First-principles data

crystal; symmetry; functional; net magnetization [μB/atom]
BiAl(BO3)2; R-3; r²SCAN+rVV10; 0.00
AuVO3; Pnma; r2SCAN; 0.00